Computed values

Calculations on a C atom (in C9H17N2Zr; bonded to 3 H, N and Zr) of the adsorbed product of the step O-H* + ZrCp(NMe2)3 → O-Zr(C5H5)(NMe2)2* + HNMe2 on monoclinic HfO2(001) hydroxylated to 7.6 bridged OH groups/nm² (surface coverage 0.95 nm⁻²) with PBEsol ΔSCF on r²SCAN+rVV10 geometries (remark: not checked against measurements; the product may have lower forms) yield a C 1s core-level shift (CLS) referenced to C with 3 H and one N as bonded neighbors in an isolated ZrCp(NMe2)3 molecule of 0.13 eV.

Calculations on a C atom (bonded to 3 H and Al, and to Al of the surface; one of 2 alike) of intact adsorbed AlMe2(OiPr) on bare α-Al2O3(0001) (coverage 0.73 per nm²) with r²SCAN ΔSCF on r²SCAN+rVV10 geometries (remark: not checked against measurements; at best metastable, as a reacted form is lower) yield a ΔEB(C 1s) relative to gaseous Me2AlOiPr (reference C bound to 3 H and Al) of -0.07 eV.

Calculations on a C atom (bonded to O and Co, and to 3 Ru of the surface) of intact adsorbed Co(CO)3(NO) on bare Ru(0001) (coverage 0.99 per nm²) with PBEsol ΔSCF on r²SCAN+rVV10 geometries (remark: not checked against measurements; partly dissociated, with a bond stretched by over 18%) yield a C 1s BE shift (adsorbate-free surface WF added, ref. C bound to O and Co in Co(CO)3(NO) gas) of -3.04 eV.

With PBEsol ΔSCF on r²SCAN+rVV10 geometries, we obtain for a C atom (bonded to 3 H and N; C-N 1.47 Å; one of 7 alike) of intact adsorbed Mo(NMe2)4 on bare Mo(110) surface (surface coverage 0.89 nm⁻²) (remark: not checked against measurements; partly dissociated, with a bond stretched by over 18%) a core-level C 1s binding-energy shift (relative to C bonded to 3 H and N in gaseous Mo(NMe2)4, after adding the adsorbate-free surface's work function) of -0.53 eV.